DFT results

Formula	Symmetry	System	Method	Magnetic moment per atom [Bohr magnetons per atom]	experimental value
cobalt(IV) oxide (CoO2)	-	free-standing 2D crystal, +3.2% uniaxial strain in its plane, at right angles to a shortest lattice vector	r²SCAN	0.33	-
VPtSe4	P-3m1	on the lattice of SnPtSe4	PBE+D3(BJ)	0.22	-
Co2 Ni5 Pt1	Cmmm, orthorhombic	-	GGA-PBE	0.89	-
rubidium tetrachloroferrate(III) (RbFeCl4)	P4/mmm, tetragonal	-	GGA-PBEsol	0.00	-
Mo3 Re1 S8	P-6m2, hexagonal	-	LDA	0.00	-
Lu12Ni2Sn3	I4/mmm	-	GGA-PBE	0.00	-
O6 Rh1 Sr3 V1	R-3c, rhombohedral	-	PBE+U	0.00	-
CaNiSi2O6 clinopyroxene	-	-	GGA-PBEsol	0.20	-
Mn4 Na1 O7 Sb1	Cmc2_1, orthorhombic	-	r²SCAN	0.00	-
lacunar spinel Mo4AlS8	F-43m, cubic	+1.5% biaxial strain in the (001) plane, other dimensions held	GGA-PBEsol	0.05	-
Co1 Pd1	Pm, monoclinic	+2.25% shear strain between [001] and [010]	GGA-PBE	1.07	unstrained Co1 Pd1 (Fm-3m): saturation moment per atom 1.16 μB (extrapolated to 0 K and infinite field, magnetic induction)
Cu1 Mn1 Sb1	I-4m2, tetragonal	+3% uniaxial strain along [110], other dimensions held	GGA-PBEsol	0.00	-